## MgZnO2 (Pmc21)
r2SCAN+rVV10 for the defects, against the other code's G0W0 band edges results
Fermi-level limit for hole doping measured upward from the one-shot GW valence band top: 0.84 eV
n-type pinning energy below the G0W0 conduction band minimum: -0.98 eV

## hexagonal GaHoO₃ (P6₃cm, #185)
r2SCAN for the defects, against the other code's G0W0 band edges results
Fermi-level limit for hole doping measured upward from the one-shot GW valence band top: 2.16 eV
n-type pinning energy below the G0W0 conduction band minimum: -0.14 eV

## BaLu₂Te₄ (Pnma, #62)
r2SCAN for the defects, against the other code's G0W0 band edges results
Fermi-level limit for hole doping measured upward from the one-shot GW valence band top: -0.02 eV
n-type pinning energy below the G0W0 conduction band minimum: -0.96 eV

## ilmenite sodium metaantimonate (R3̄, #148)
r2SCAN for the defects, against the other code's G0W0 band edges results
Fermi-level limit for hole doping measured upward from the one-shot GW valence band top: 2.47 eV
n-type pinning energy below the G0W0 conduction band minimum: -0.55 eV

## In₇O₁₂Sc (C2/c, #15)
r2SCAN for the defects, against the other code's G0W0 band edges results
Fermi-level limit for hole doping measured upward from the one-shot GW valence band top: 1.32 eV
n-type pinning energy below the G0W0 conduction band minimum: -1.65 eV

## La₂O₉Ti₃ (I4/mcm, #140)
r2SCAN for the defects, against the other code's G0W0 band edges results
Fermi-level limit for hole doping measured upward from the one-shot GW valence band top: 2.25 eV
n-type pinning energy below the G0W0 conduction band minimum: -0.18 eV

## Tb3BiO6 (Ia-3)
r2SCAN for the defects, against the other code's G0W0 band edges results
Fermi-level limit for hole doping measured upward from the one-shot GW valence band top: 0.78 eV
n-type pinning energy below the G0W0 conduction band minimum: 1.77 eV

## orthorhombic lead monoxide
r2SCAN+rVV10 for the defects, against the other code's G0W0 band edges results
Fermi-level limit for hole doping measured upward from the one-shot GW valence band top: 1.02 eV
n-type pinning energy below the G0W0 conduction band minimum: -0.12 eV